Calculations on a Ga atom (bonded to 4 O; 2.50 Å from the defect) at interstitial H (charge -1; as a hydroxyl; nearest metals Ga at 2.4 Å, Ga at 2.5 Å, Zn at 2.5 Å, Ga at 2.6 Å and In at 2.7 Å) in non-crystalline InGaZnO4 formed by cooling at 3 kelvin per picosecond with DFT-r2SCAN (remark: such values missed their lab check; a learned potential made the glass; metals trap two of the electrons, and in HSE06 such forms are almost never as stable as charge +1; includes a lasting rearrangement of the glass) yield a quadrupole coupling C_Q of ⁷¹Ga of -8.2 MHz and a field-gradient asymmetry η of 0.84.
With r2SCAN+rVV10, we obtain for the reaction [C2H3O2]* + RuCpEt(CO)2 → [C2H3O2]Ru(C5H5)Et(CO)* + CO (RuCpEt(CO)2 = dicarbonyl(cyclopentadienyl)(ethyl)ruthenium) at a full inhibitor layer of acetic acid (bound by AcOH → C2H3O2* + ½ H2; 7.6 per nm²) on bare Ru(0001) (1.57 nm² cell) (remark: not checked against measurements) a reaction energy (from the separated reactants to the adsorbed products) of 2.06 eV and a reaction energy (from the separated reactants to the separated products) of 2.19 eV.
With CCSD(T)//ωB97X-D3(BJ), we obtain for the unimolecular decomposition of YOCl(g) to YCl(g) and O(g) (remark: not checked against measurements) a bond dissociation energy at 0 K of 6.49 eV.
With r2SCAN+rVV10, we obtain for Si2H6 on O-precovered Mo(110) (half monolayer, threefold hollows, 2×1 periodicity) (undissociated, 0.89 molecules/nm²) (remark: partly dissociated, with a bond stretched by over 18%) a work function change on adsorption of -0.07 eV.
Calculations on interstitial Si in BN [F-43m] (in the growth that favours it most, with chemical potentials relative to the elements of 0 eV for Si) with r2SCAN with HSE06 band edges (remark: a lower state may be missing; an unsure finite-size correction; not checked against measurements) yield a formation energy with Fermi level at valence band top (charge +4) of 5.55 eV and a formation energy with Fermi level at valence band top (charge +3) of 7.26 eV.
Calculations on Y,Mo-codoped polar orthorhombic ZrO2 (Pca2₁) with 12.5% Y and 6.25% Mo on the cation sites (fully relaxed Zr26Y4Mo2O64 supercell, one special quasi-random structure) with DFT (LDA) (remark: not checked against measurements) yield a calculated band gap (counting any defect levels) of 1.83 eV.
Calculations on oxygen interstitial (O_i) in amorphous In-Zn oxide with In:Zn = 1:5 (charge -2, as an oxide ion, with O bonded to Zn at 1.96 Å, In at 2.13 Å, In at 2.15 Å, Zn at 2.25 Å) with DFT-r2SCAN (remark: a learned potential made the glass) yield a highest harmonic wavenumber of the defect's atoms, with the host held of 517 cm-1 and a Bader charge of that O of -1.28 e.
Calculations on interstitial Cr in wurtzite InN [P63mc] (with the pure elements as reservoirs) with r2SCAN with HSE06 band edges (remark: an unsure finite-size correction; a lower state may be missing; not checked against measurements) yield a formation energy with Fermi level in mid gap of -0.02 eV and a most stable charge with Fermi level in mid gap of 3 e.